Computed values

1. Al5 As1 In2 P6 in R3m, (11-20)-plane biaxial strain: +1.5%: r²SCAN (remark: doubtful) electron effective mass 0.35 m_e
2. Hf1 S4 Se2 Sn2 in Cm: DFT-LDA electron effective mass 0.74 m_e
3. N-Nb<sub>2</sub>O<sub>5</sub>: GGA-PBEsol electron effective mass 0.63 m_e; vs lab value: Nb2O5 (α): electron mass = 4 m_e (oxygen-deficient, n-type, Seebeck effect)
4. Ag1 B2 Li1 S4 in I-4, shear strain of +1.12% between the [110] and [001] directions: GLLB-SC electron effective mass 0.46 m_e
5. Hg1 I1 In1 Te1 in P3m1, (0001)-plane biaxial strain: -1.6%: DFT-LDA electron effective mass 0.10 m_e
6. Be2 Cd3 S1 Te4 in Cm: GGA-PBEsol electron effective mass 0.14 m_e
7. Mg2ScTaO6 in R3: r²SCAN electron effective mass 1.77 m_e
8. O6 S2 Ti1 in P-3m1: optB88-vdW (remark: doubtful) electron effective mass 1.44 m_e
9. Al1 As1 Cs1 H1 in P3m1, (0001)-plane biaxial strain: +0.8%: SCAN electron effective mass 0.20 m_e
10. Bi2 K1 O6 Sc1 in R3: WC electron effective mass 0.44 m_e
11. C<sub>2</sub>H<sub>4</sub>N<sub>2</sub>S<sub>2</sub> in P2<sub>1</sub>/c, at p = 3 GPa: r²SCAN+D4 (remark: doubtful) electron effective mass 1.89 m_e
12. C14H14Cl2N2OZn in P-1, at 3 GPa: rVV10 (remark: doubtful: the cell isn't fully relaxed) electron effective mass 5.42 m_e